sinoite (Si2N2O), Al on the Si site (AlSi), 1 out of 12 by GGA-PBEsol (remark: doubtful) → net spin moment of the cell 0.185 μB, largest spin moment on one atom 0.025 μB
PtPdSi (I-4m2), (100) surface, 10.1 Å film by r²SCAN (remark: doubtful: it includes the strain energy of another functional's geometry) → surface energy 1.35 J/m2
1T-TaS2 (P-3m1), P substituting for S, 1 in 18 by GGA-PBE (remark: doubtful: it includes the strain energy of another functional's geometry) → substitution energy 1.32 eV
rhombohedral Mo1 N1 W1(11-20) (R3m), 5.7 Å thick film by r²SCAN → density of states within about 0.2 eV of the Fermi level 0.645 states/eV per atom
rutile VO2(001), 7.0 Å thick film by GGA-PBEsol → density of states within about 0.2 eV of the Fermi level 0.472 states/eV per atom, spin polarisation near the Fermi level 81.24 %, largest spin moment on one atom 0.916 μB
monoclinic In8 S3 Se5 (Pm) by PBE+D3(BJ) → lattice constant a 6.880 Å, lattice constant b 3.975 Å, lattice constant c 16.62 Å
rhombohedral Cl12 Cs3 Pb2 Rb5 (R32) by GGA-PBE → calculated band gap 4.37 eV
ilmenite-type MnSnO3 by r²SCAN+rVV10 → calculated widest gap near the Fermi level 0.934 eV, calculated gap between filled and empty levels 0.934 eV
monoclinic P2 Ta1 V1 (C2), Fe on the vanadium site (Fe(V)) (site 2 of 2), dopant: Fe, 16.7% by r²SCAN → net spin moment of the cell 3.007 μB, largest spin moment on one atom 2.751 μB
monoclinic Ga3 In3 Se4 Te2 (Cm), freestanding sheet, layer number N = 1 by PBE+D3(BJ) → ionization energy 5.51 eV
hexagonal Ir1 Mo1 (P-6m2) by MACE-MPA-0 (machine-learned potential) → energy of formation -0.20 eV/atom
C54-TiSi2(001), 8.6 Å thick film by GGA-PBEsol → work function 3.74 eV; vs measured: TiSi2 (Fddd): work function = 3.95 eV
trigonal Al3 In1 N6 Sc2 (P3m1) by MACE-MPA-0 (machine-learned potential) → shear modulus (Hill average) 26.12 GPa, Young's modulus (Hill average) 74.21 GPa, elastic constant C11 255.2 GPa, elastic constant C12 117.6 GPa, elastic constant C13 105.5 GPa, elastic constant C33 240.5 GPa
rhombohedral Sb2 Sn1 Te4 (R-3m) by LDA (remark: doubtful: it includes the strain energy of another functional's geometry) → energy of formation -0.15 eV/atom; vs measured: formation enthalpy = -143.6 kJ/mol (298 K, EMF measurements)
Hf1 S6 Zr1, freestanding sheet by r²SCAN+rVV10 (remark: doubtful: it includes the strain energy of another functional's geometry) → energy of formation -1.45 eV/atom
hexagonal Li3P(10-10), 7.3 Å thick film by GGA-PBEsol → mean distance to the nearest neighbour 2.333 Å, distance between the film's outermost nuclei 5.931 Å, shortest distance between two atoms 2.254 Å